Calculations on mackinawite (iron(II) sulfide) with r²SCAN+rVV10 yield a total magnetic moment per atom of 0.00 μB per atom.
With r²SCAN+U+rVV10 shifted to the HSE06 gap, we obtain for K2CoBr4 (space group P21/m) a direct absorption onset at α = 1 μm⁻¹ of 4.33 eV, a computed absorption onset relative to the band gap of 0.09 eV, a direct absorption onset at α = 10 μm⁻¹ of 4.49 eV, an α at 589 nm (direct transitions only) of 0.00 per μm and an ideal solar cell efficiency for a 0.5 μm thick absorber with direct absorption only of 0.0 %.
Calculations on lutetium cobalt boride (Lu₂CoB₆) (space group Pbam) with r²SCAN yield a lightness (L*) of 73, a CIELAB a* of -1, a CIELAB b* of 2 and a chroma C* of 2.
Calculations on LaZn2Al3 (space group P6/mmm) with r²SCAN yield a principal EFG component Vzz at the La site of 1.71 ×10²¹ V/m², an EFG asymmetry parameter η at the La site of 0.00, a La quadrupolar coupling constant CQ (absolute value) of 8.49 MHz, a highest ν_NQR(La) of 1.82 MHz, a principal EFG component Vzz at the Zn site of -3.67 ×10²¹ V/m² and an EFG asymmetry parameter η at the Zn site of 0.00.
Calculations on strontium chromium tin oxide (SrCr₂SnO₆) (space group R3) with HSE yield a maximum absolute site-projected moment within Cr spheres of 2.47 μ_B.
Calculations on the Ti-Ta-Al compound TiTa₂Al₂ (space group P4/mbm) with r²SCAN yield a principal EFG component Vzz at the Ti site of 0.77 ×10²¹ V/m², an EFG asymmetry parameter η at the Ti site of 0.00, a Ti quadrupolar coupling constant CQ (absolute value) of 4.57 MHz, a highest ν_NQR(Ti) of 0.980 MHz, a principal EFG component Vzz at the Ta site of -8.13 ×10²¹ V/m² and an EFG asymmetry parameter η at the Ta site of 0.30.
Calculations on lithium manganese carbide (LiMnC) (space group Fddd) with r²SCAN yield a shortest Mn–C distance of 1.97 angstrom and a shortest Li–C distance of 2.11 angstrom.
Calculations on the Sr-In-Sn compound Sr₂In₃Sn₂ (space group C2/m) with r²SCAN yield an average Bader volume per Sr atom of 21.1 Å³, an average Bader volume per In atom of 31.7 Å³ and an average Bader volume per Sn atom of 37.7 Å³.
Calculations on CsAlF4 (space group P-62m) with r²SCAN shifted to the HSE06 gap yield a refractive index extrapolated to infinite wavelength of 1.44, an electronic contribution to the dielectric constant of 2.08, a refractive index at 589 nm of 1.45, a long-wavelength Δn of 0.011, an optical birefringence at 589 nm of 0.012 and a Vd of 110.
With r²SCAN, we obtain for barium cobalt silicide (BaCoSi₂) (space group Pmmn) a Ba 5p PDOS per atom integrated over occupied states of 5.9, an occupied Ba 5p band centre relative to EF of -13.64 eV, a Co 3d PDOS per atom integrated over occupied states of 8.1, an occupied Co 3d band centre relative to EF of -1.80 eV, a Si 3p PDOS per atom integrated over occupied states of 3.2 and an occupied Si 3p band centre relative to EF of -3.57 eV.
Calculations on radium europium bismuth oxide (Ra₂EuBiO₆) (space group R3̄) with r²SCAN (remark: One compound that might be among its lowest competing phases, Ra3Eu4O9 (structure by analogy, space group R3, with 16 atoms in its primitive cell), went uncalculated, so the energy above the hull may be too low) yield an E_hull of 0.0 meV per atom.
Calculations on Fe3Pd12Au (space group P4/mmm) with r²SCAN yield a spontaneous magnetization of 0.70 T and a P(EF) of -47 %.